Simulation summary

When C6H4CaN2O5 [P21/c, monoclinic] is calculated with r2SCAN+rVV10, the average Bader volume per Ca atom is 11.7 Å^3, the average Bader volume per C atom is 7.5 Å^3, the average Bader volume per O atom is 17.0 Å^3, the average Bader volume per N atom is 14.9 Å^3 and the average Bader volume per H atom is 4.2 Å^3.
We ran r2SCAN+rVV10 on Ce1 La2 Rb3 S6 [C2/m, monoclinic] and found that its average Bader volume per Rb atom is 28.4 Å^3, its average Bader volume per La atom is 21.6 Å^3, its average Bader volume per Ce atom is 20.8 Å^3 and its average Bader volume per S atom is 35.3 Å^3.
We ran DFT (r2SCAN) on Hf2 N2 O1 [P21/c, monoclinic] and found that its average Bader volume per Hf atom is 10.4 Å^3, its average Bader volume per O atom is 11.1 Å^3 and its average Bader volume per N atom is 13.2 Å^3.
We ran DFT (r2SCAN) on Cr6RuIr5 [Immm] and found that its average Bader volume per Cr atom is 9.7 Å^3, its average Bader volume per Ru atom is 15.8 Å^3 and its average Bader volume per Ir atom is 17.9 Å^3.